Calculated properties

crystal, symmetry, system, theory, remark, result
Ge4Se3S, P-1, "P_Se defect, alloy with ordered site occupancy, 2i crystallographic site with 3 adjacent germanium atoms, 2.56 Å away on average", r2SCAN+rVV10 with HSE06 band edges, this method missed its lab check, highest stable charge q 0.00 e; minimum stable charge q_min -1 e
LaF3(0001), -, "reaction La* + 3 F* + NH3(g) → La vacancy + LaF2(NH2)(g) + HF(g) at a top La atom (originally bonded to 9 F), 1.33 nm² cell", HSE06-D3(BJ)//r2SCAN+rVV10, r2SCAN+rVV10 missed its lab check on which materials etch, overall ΔE per removed atom 7.36 eV
GaF3(01-12) at its fivefold site, -, "ligand transfer F* + SiCl4 → Cl* + SiFCl3, which hands Cl to a top Ga atom (originally bonded to 5 F; already with 1 Cl in place of as many F), 2.01 nm² cell", rev-vdW-DF2//r2SCAN+rVV10, not checked against measurements; other bonds change too, "reaction energy with products still adsorbed, relative to the separated reactants -0.93 eV"
(0001) surface of β-Si3N4 covered by 6.0 NH2 and 6.0 NH per nm², -, "reaction N-H* + Ni(iPr-amd)2 → N-Ni(iPr-amd)* + HiPr-amd (first ligand exchange; iPr-amd = N,N'-diisopropylacetamidinato), 1.50 nm² simulation cell", RPBE//r2SCAN+rVV10, not checked against measurements; its electronic state is in doubt, reaction energy with both reactants and products at infinite separation 1.13 eV; desorption energy of the volatile product -1.33 eV
(001) SnF4 surface, -, "reaction Sn* + F* + C2H6(g) → Sn(C2H5)* + HF(g) at a top Sn atom (originally bonded to 6 F), in-plane supercell area: 1.65 nm2", rev-vdW-DF2//r2SCAN+rVV10, not checked against measurements, ΔE_uptake of the ligand -0.13 eV
trimolybdenum silicide (Mo3Si), Pm-3n, "randomly distributed substitutional Cl on Mo sites, c = 6.2/100 per lattice site, or 8% relative to Mo sites only", PBEsol, many defects may have changed form on relaxing, minimum Cl–Cl nearest-neighbor distance 2.56 Å; d_min(Cl–Si) 2.41 Å; d_min(Cl–Mo) 2.33 Å; minimum Si–Si nearest-neighbor distance 3.73 Å; d_min(Si–Mo) 2.44 Å; minimum Mo–Mo nearest-neighbor distance 2.36 Å
amorphous In-Ga-Zn-O (In:Ga:Zn = 2:1:1), -, "O atom (bonded to 2 In, 1 Ga and 1 Zn; 2.60 Å from the defect) at an O vacancy holding one H (charge -1; as H on metal; the missing O was bonded to 1 In, 1 Ga and 1 Zn; nearest metals Ga at 1.5 Å, In at 1.8 Å, Zn at 2.1 Å, In at 3.6 Å and In at 3.6 Å)", r2SCAN, "such values missed their lab check; a learned potential made the glass; it may ionize in a larger cell; metals trap two of the electrons, and in HSE06 such forms are almost never as stable as charge +1", C_Q (e²qQ/h) of ¹⁷O 3.32 MHz; electric field gradient asymmetry parameter 0.77
amorphous In-Zn-O with In:Zn = 1:2, -, "Zn atom (neighbours O at 1.90, 1.91 and 1.96 Å; H at 1.71 Å; nearest metal Zn at 2.88 Å; 1.71 Å from the defect) at an O vacancy holding one H (charge -1; as H on metal; the missing O was bonded to 3 In and 2 Zn; nearest metals In at 1.8 Å, Zn at 2.1 Å, In at 2.3 Å, In at 2.8 Å and Zn at 2.9 Å)", HSE06 on r2SCAN geometries, "such values missed their lab check; a learned potential made the glass; it may ionize in a larger cell; metals trap two of the electrons, and in HSE06 such forms are almost never as stable as charge +1", ⁶⁷Zn NQCC (C_Q) 14.5 MHz; electric field gradient asymmetry parameter 0.58
WC, P-6m2, "P trapped at a vacancy of C, P next to 6 W and 8 C", r2SCAN, "rough, from a coarse k-mesh", V_rel 8.3 Å3
amorphous In-Zn-O with In:Zn = 5:1, -, "In atom (bonded to 6 O; 2.97 Å from the defect) at an O vacancy holding two H (charge +2; as one H on metal and a hydroxyl; the missing O was bonded to 3 In; nearest metals In at 1.9 Å, In at 2.2 Å, In at 2.7 Å, In at 3.1 Å and In at 3.3 Å)", LAK on r2SCAN geometries, "such values missed their lab check, which had only other elements; a learned potential made the glass", ¹¹⁵In quadrupolar coupling constant C_Q -364 MHz
titanium nitride (TiN), Fm-3m, "densely packed B-step with triangular microfacets on the Ti termination of the (111) surface, unreconstructed, step height one layer, (221) vicinal with 8.6 Å terraces, most stable edge termination (PBEsol, chemical potentials midway between pure-element limits), minimum-coordination atom Ti with 3 neighbours, 0.67 extra N atoms per period beyond the crystal and its terraces, the Ti atom with 4 neighbours inside 2.53 Å", PBEsol, -, outward displacement from the bulk position normal to the vicinal surface -0.06 Å; average change from bulk in the lengths of bonds to neighboring atoms -2.2 %; ε_d − E_F (occupied states only) -2.90 eV
4H-SiC, P63mc, "Be on Si's site next to P on Si's site, 4H polytype, charge 0, spin 1/2, on the hexagonal site of Si and the quasi-cubic site of Si, about C1 symmetry, nucleus: Si with 4 C at 1.86 to 1.90 Å, 1.86 Å from the atom with the most spin, the 3rd highest in isotropic coupling's size of 3 such", HSE06, -, Voronoi atomic spin population ρ 0.003 electrons; atomic s spin population ρ_s (PAW sphere) -0.003 electrons; spin-up minus spin-down p occupation in the atom's PAW sphere -0.007 electrons; N_d↑ − N_d↓ in the atom's PAW sphere 0.008 electrons